DFT results

At the DFT (r2SCAN) level, Mg at the Cu(111)/Ti(0001) coincidence interface (ground-state site, 1 solute atom / 0.66 nm², 4:3 surface-cell match, in-plane rotation 30°, strain in Ti -0.6% and -0.6%) (remark: an idealized interface, with no sites tried inside the Ti) shows a shortest Mg-Cu distance from the solute of 2.55 Å, a Bader charge of the Mg solute of 1.58 e and a Voronoi volume of the Mg solute of 12.3 Å³. At the scalar-relativistic LDA level, a single gas-phase pair of neutral Ca and Kr atoms (lowest state found, referenced to the free atoms) (remark: not checked against measurements) shows an interaction energy (3.25 Å apart) of 0.035 eV, an interaction energy (3.5 Å apart) of -0.012 eV, an interaction energy (3.75 Å apart) of -0.037 eV and an interaction energy (4 Å apart) of -0.047 eV. According to hybrid DFT (HSE06), Ca substituting for Zr (Ca_{Zr}) in monoclinic ZrO2 (P21/c, no. 14) (energetically preferred configuration in each charge state) (remark: a doubtful state; not checked against measurements) has a transition level above the valence band top at a hydrostatic volume change of -1.5% (0/-2) of 1.316 eV, a transition level above the valence band top at a hydrostatic volume change of +1.5% (0/-2) of 1.261 eV, a transition level above the valence band top at -2% biaxial strain in the (001) plane (0/-2) of 1.399 eV, a transition level above the valence band top at +2% biaxial strain in the (001) plane (0/-2) of 1.226 eV, a transition level above the valence band top at -1% strain under uniaxial stress along [100] (0/-2) of 1.324 eV and a transition level above the valence band top at +1% strain under uniaxial stress along [100] (0/-2) of 1.248 eV. According to optB88-vdW//r2SCAN+rVV10, the reaction H2 → H* + H* on clean (0001) facet of Ru (A = 1.01 nm² per cell) (remark: not checked against measurements) has a reaction energy (from the separated reactants to the adsorbed products) of -1.04 eV. According to r2SCAN+rVV10, the ligand transfer F* + SiCl4 → Cl* + SiFCl3, which hands Cl to the added Hf atom (originally bonded to 6 F) on HfF4(100) + 1 HfF4 unit (surface area of 1.52 nm² per cell) (remark: this method missed its lab check on barriers) has an activation barrier (from the adsorbed state) of 0.67 eV, a transition-state energy (relative to the separated reactants) of 0.06 eV, a reverse barrier (from the adsorbed products) of 0.83 eV and an overall barrier (largest rise from any state to a later one, desorption included) of 0.68 eV. At the HSE06 on r2SCAN+rVV10 geometries level, the nonpolar Pbcn phase of HfO2 with 3.12% cation-site La and 1.56% anion-site F substitution (relaxed lattice parameters and positions (zero stress), one Hf31LaO63F SQS, no configurational averaging) (remark: not checked against measurements) shows a highest filled level relative to the polar Pca21 phase's (aligned at the anions) of -0.32 eV and a lowest empty level relative to the polar Pca21 phase's (aligned at the anions) of 0.11 eV. According to rev-vdW-DF2, an adlayer of atomic Cl on Mo(111) (1.2 nm² cell) has a work function (6.7 per nm²) of 5.09 eV, a mean Bader charge per adsorbate (6.7 per nm²) of -0.58 e, a work function (7.5 per nm²) of 5.42 eV, a mean Bader charge per adsorbate (7.5 per nm²) of -0.55 e, a work function (9.2 per nm²) of 5.65 eV and a mean Bader charge per adsorbate (9.2 per nm²) of -0.52 e. According to hybrid DFT (HSE06), an oxygen divacancy (V_{O}–V_{O}) in monoclinic HfO2 (P21/c, no. 14) (charge +1, spin 1/2, on the O site with 4 Hf at a mean 2.20 Å and the O site with 3 Hf at a mean 2.08 Å, about C1 symmetry, nucleus: Hf with 7 O at 2.04 to 2.25 Å, 3.39 Å from the atom with the most spin) (remark: hardly checked against measurements for such a metal; the orbital term is left out, and may be large; the isotropic part lacks core polarization) has an isotropic ¹⁷⁷Hf hyperfine coupling a of 10.7 MHz and an axial ¹⁷⁷Hf hyperfine coupling b (A∥ = a + 2b) of 0.29 MHz. According to rev-vdW-DF2//r2SCAN+rVV10, N,N'-di-tert-butylacetamidine adsorbed on α-cristobalite SiO2(101) with 4.9 single silanols per nm² (molecularly adsorbed at 0.61 per nm²) (remark: the same calculation in r2SCAN+rVV10 missed its lab check) has an adsorption energy (negative if bound) of -1.13 eV. According to RPBE//rev-vdW-DF2, Al(C2H5)* → Al* + C2H5* on the Al/Co-terminated CoAl(110) surface has an activation barrier from the adsorbed reactant of 1.71 eV. At the LAK ΔSCF on r2SCAN geometries level, a Ga atom (neighbours O at 1.84, 1.89, 2.03 and 2.13 Å; H at 1.62 Å; nearest metal Zn at 2.83 Å; 1.62 Å from the defect) at an O vacancy holding one H (charge +1; as H on metal; the missing O was bonded to 3 Ga and 1 Zn; nearest metals Ga at 1.8 Å, Ga at 2.2 Å, Ga at 2.3 Å, Zn at 2.3 Å and Ga at 2.9 Å) in amorphous oxide with a metal composition of In:Ga:Zn = 1:3:2 (remark: not checked against measurements; a learned potential made the glass; without the cell's charged background, about 0.2 eV higher per unit of positive charge) shows a core-level Ga 2p binding-energy shift (relative to its element's mean in the defect-free film) of 0.16 eV. According to rev-vdW-DF2//r2SCAN+rVV10, butanethiol adsorbed on amorphous Ta2O5 surface bearing 4.7 OH groups per nm² (A = 1.27 nm² per cell) (remark: not checked against measurements; one patch of a glass that a learned potential made; the slab has a lower form) has a molecular adsorption energy (negative if bound) of -1.14 eV. According to r2SCAN+rVV10, the reaction BH2* → BH* + H* (decomposition of an adsorbed fragment; the group's H moves to a surface Si atom that is three or more bonds from its site, and its B atom bonds to a surface Si atom that is two bonds from its site) at the two atoms of one dimer (Si-BH2 and Si-H) on otherwise unpassivated Si(001)-(2×1) (A = 2.36 nm² per surface cell) (remark: this method missed its lab check on barriers; a bare dimer is flat rather than buckled in some state; a spin crossing wasn't calculated; a structure isn't fully relaxed; its electronic state is in doubt; the surface rearranged as it relaxed) has an activation barrier of 1.74 eV and a reverse barrier of 2.34 eV. According to DFT (r2SCAN), an In atom (with a share of the trapped electrons; neighbours O at 2.05, 2.18, 2.23 and 2.25 Å; nearest metal In at 2.88 Å; 5.35 Å from the defect) at interstitial H (charge -1; as a hydroxyl; nearest metals Zn at 2.3 Å, Zn at 2.5 Å, In at 2.8 Å, In at 2.8 Å and Zn at 2.9 Å) in amorphous oxide with a metal composition of In:Ga:Zn = 3:1:2 (remark: such values missed their lab check, which had only other elements; a learned potential made the glass; it may ionize in a larger cell; metals trap two of the electrons, and in HSE06 such forms are almost never as stable as charge +1; the sign means little, as η is near 1) has a quadrupole coupling C_Q of ¹¹⁵In of -237 MHz and a field-gradient asymmetry η of 0.93. According to DFT (r2SCAN), an O atom (bonded to 1 In and 3 Zn; 3.79 Å from the defect) at an O vacancy holding two H (charge 0; as two H on metals; the missing O was bonded to 1 In and 3 Zn; nearest metals Zn at 2.0 Å, Zn at 2.1 Å, In at 2.4 Å, Zn at 2.6 Å and Zn at 2.6 Å) in amorphous In-Zn oxide (In:Zn = 1:5) (remark: such values missed their lab check; a learned potential made the glass) has a quadrupole coupling C_Q of ¹⁷O of -2.44 MHz and a field-gradient asymmetry η of 0.49. At the DFT (r2SCAN) level, fcc Rh Σ11 (113)[1-10] symmetric tilt grain boundary containing B solute (0.84 nm² per solute atom) (remark: this method missed its lab check) shows a segregation energy from an interstitial site in bulk Rh (negative if bound) (most stable site) of -0.84 eV. According to DFT (r2SCAN), Sb-substituted R3m InGaZnO4 (Ga-site fraction 6.25%, dopant density 7.7×10²⁰ cm⁻³) (crystal with separate Ga and Zn layers, neutral dopants in a periodic supercell, undoped r2SCAN lattice parameters, without SOC) (remark: not checked against measurements; the conduction band edge is ill-defined) has a shift on doping of the lowest level into which the conduction band edge splits of -0.542 eV, a spectral weight of the lowest level into which the conduction band edge splits of 65 %, a shift on doping of the second-lowest level into which the conduction band edge splits of 0.696 eV and a spectral weight of the second-lowest level into which the conduction band edge splits of 34 %. At the ωB97M-V/SMD//B3LYP-D4 with 12 explicit outer waters level, [Ge(OH)6]²⁻(aq) (geometry: octahedral, multiplicity: 1) shows a mean total intrinsic atomic orbital charge on the outer waters of -0.79 e. According to hybrid DFT (HSE06), ZrBi (Cmcm, no. 63) (r²SCAN geometry, a < b < c setting) has a product ρλ of resistivity and mean free path (constant mean free path, along a) of 31.4 ×10⁻¹⁶ Ω m², a product ρλ of resistivity and mean free path (constant mean free path, along b) of 41.4 ×10⁻¹⁶ Ω m², a product ρλ of resistivity and mean free path (constant mean free path, along c) of 24.9 ×10⁻¹⁶ Ω m² and a product ρλ of resistivity and mean free path (constant mean free path, from the conductivity's mean over directions) of 31.2 ×10⁻¹⁶ Ω m². At the r2SCAN+rVV10//rev-vdW-DF2 level, adsorbed CNC(CH2)NC on Ni(111) (remark: the same calculation in rev-vdW-DF2 missed its lab check) shows a formation energy (against CH4(g), NH3(g) and H2(g)) of 7.12 eV. At the HSE06 on r2SCAN geometries level, an O atom (bonded to 1 In and 2 Ga at 1.84 to 2.18 Å) in InGaZnO4 in a low-density amorphous state at 5.53 g/cm³ (defect-free, melt-quenched sample 8) (remark: such values missed their lab check; a learned potential made the glass) shows a quadrupole coupling C_Q of ¹⁷O of 6.35 MHz. According to PBEsol on r2SCAN geometries, Mo_Al at the unstable stacking fault along the 1/6[11-2] slip path on (111) in Al (Fm-3m, no. 225) (remark: not checked against measurements; the reference site may not be converged) has a segregation energy (on the site nearest the fault plane, negative if bound) of 0.183 eV and a segregation energy (on the lowest site near the fault, negative if bound) of -0.018 eV. At the DFT (r2SCAN) level, Si-terminated fluorite CoSi2(111) under a thin melt-quenched Al2O3 layer (capping layer with 51 atoms per nm², sample mean (N = 2), cut leaving 0.77 Å from the top plane to the (Co) plane just below, surface cell A = 147 Å²) (remark: not checked against measurements; a learned potential made the layer) shows a fraction of reflected electrons that keep their in-plane wavevector of 0.33 and a fraction of electrons reflected into another band of 0.57. At the rev-vdW-DF2 level, the reaction HCl* → Cl* + H* on Si-terminated tetragonal MoSi2(112) precovered with 3.2 Cl per nm² (1.24 nm² cell) (remark: this method missed its lab check on clean surfaces' barriers) shows an activation barrier from the adsorbed reactant of 0.38 eV, a reverse activation barrier from the separately adsorbed products of 1.51 eV and an energy of the transition state less that on the clean surface, both relative to the gas of 0.07 eV. At the HSE06+rVV10 on r2SCAN+rVV10 geometries level, single antimony adatom on suspended monolayer PtSe2 (1T polytype) without defects (remark: the same calculation in r2SCAN+rVV10 missed its lab check; may not be converged) shows an energy relative to the free atom (at the transition state for passing through) of 1.03 eV. At the r2SCAN+rVV10 level, lanthanum–germanium co-doped tetragonal Hf0.5Zr0.5O2 (P42/nmc), on 6.25% and 3.12% of cation sites respectively, with 1.56% of O sites vacant as compensation (relaxed lattice parameters and positions (zero stress), one Zr15Hf14La2GeO63 SQS, no configurational averaging) shows a volume per cation site of 33.84 Å³. According to optB88-vdW//rev-vdW-DF2, the dissociation of adsorbed TiF2 into adsorbed TiF and adsorbed F on the Si-terminated (021) surface of C49-TiSi2 (indexed with a < c < b) (remark: the same calculation in rev-vdW-DF2 missed its lab check; the surface itself rearranges) has an activation barrier from the adsorbed reactant of 0.65 eV. At the RPBE//rev-vdW-DF2 level, the reaction CH3CC* → CH2CC* + H* on Al/Sc-terminated Al3Sc(111) (remark: not checked against measurements) shows a reaction energy (each species adsorbed separately) of 0.31 eV. According to DFT (PBEsol), wurtzite AlN with Mg on 4.17% of the cation sites and Sn on 4.17% of the cation sites (stress-free, one quasi-random Al44Mg2Sn2N48 cell, single domain) (remark: the same calculation in r2SCAN+rVV10 missed its lab check) has a piezoelectric constant d33 of 6.5 pm/V, a piezoelectric constant d31 of -2.7 pm/V, a piezoelectric constant d15 of -3.5 pm/V and a piezoelectric constant d33,f of a clamped film (along c) of 4.77 pm/V. According to r2SCAN+rVV10, a wurtzite Al0.67Sc0.33N(0001) thin-film capacitor with its top and bottom Al(111) electrodes shorted together (8 cation planes thick, ordered alloy with zigzag chains of the rarer cation, fcc Al strained to fit the film, abrupt single-domain model, with 1/3 F added for each outermost cation at its top interface, polarized away from the top interface) (remark: not checked against measurements; an electrode reconstructed) has an out-of-plane polarization in the film's middle as a share of the bulk's of 96 %. At the DFT (r2SCAN) level, a Ga atom (neighbours O at 1.84, 1.86 and 1.94 Å; H at 1.58 Å; nearest metal Zn at 2.85 Å; 1.58 Å from the defect) at an O vacancy holding two H (charge 0; as two H on metals; the missing O was bonded to 1 In, 1 Ga and 1 Zn; nearest metals Zn at 1.5 Å, Ga at 2.0 Å, In at 2.2 Å, Ga at 2.8 Å and Zn at 3.7 Å) in amorphous In-Ga-Zn oxide (In:Ga:Zn = 2:1:1) (remark: not checked against measurements; a learned potential made the glass; with the core hole its sign may differ) shows an initial-state Ga 1s binding-energy shift (relative to its element's mean in the defect-free film) of 0.17 eV and an initial-state Ga 1s binding-energy shift (relative to the same atom without the defect) of 0.01 eV. At the r2SCAN ΔSCF on r2SCAN+rVV10 geometries level, a surface Co atom (bonded to 9 Co, and to I of the adsorbate; level with the adsorbate-free surface's top heavy atom; one of 6 alike) beside reacted SiH2I2 (split into SiH (on Co), H (on Co) and 2 × I (on Co)) on uncovered (0001) face of cobalt (surface coverage 1.19 nm⁻²) (remark: its lab check passed, but had no case like this; other products may be lower; about the mean of a spin-split line) shows a core-level Co 2p3/2 binding-energy shift (relative to the substrate's own line) of -0.12 eV, an initial-state part of the Co 2p3/2 shift (relative to the substrate's own line) of -0.14 eV and a final-state (screening) part of the Co 2p3/2 shift (relative to the substrate's own line) of 0.02 eV.